First-principles data

r2SCAN, intrinsic part, bands filled at 300 K run on orthorhombic Ta4CoGe (Cmme) finished: r2SCAN spin Hall conductivity with spin polarization parallel to the spin current = 199 ħ/e S/cm, σSH (r2SCAN) = -781 ħ/e S/cm
r2SCAN, intrinsic part, bands filled at 300 K run on monoclinic Sn5Te7 (C2/m) finished: r2SCAN spin Hall conductivity with spin polarization parallel to the spin current = 161 ħ/e S/cm, σSH (r2SCAN) = 60 ħ/e S/cm
r2SCAN, intrinsic part, bands filled at 300 K run on trigonal Bi13As2 (P-3m1) finished: r2SCAN spin Hall conductivity with spin polarization parallel to the spin current = 214 ħ/e S/cm, σSH (r2SCAN) = 891 ħ/e S/cm
r2SCAN, intrinsic part, bands filled at 300 K run on rhombohedral BiScSe2 (R-3m) finished: r2SCAN spin Hall conductivity with spin polarization parallel to the spin current = 3 ħ/e S/cm, σSH (r2SCAN) = 134 ħ/e S/cm
r2SCAN, intrinsic part, bands filled at 300 K run on tetragonal Ta4CoSi (P4/mcc) finished: r2SCAN spin Hall conductivity with spin polarization parallel to the spin current = 252 ħ/e S/cm, σSH (r2SCAN) = -701 ħ/e S/cm
r2SCAN, intrinsic part, bands filled at 300 K run on orthorhombic CaBi2 (Cmcm) finished: r2SCAN spin Hall conductivity with spin polarization parallel to the spin current = 311 ħ/e S/cm, σSH (r2SCAN) = 395 ħ/e S/cm